Computed values

alpha-MnMoO<sub>4</sub> was studied in hybrid DFT (HSE06), where its spin contribution to the Mn magnetic moment equals 4.20 Bohr magnetons.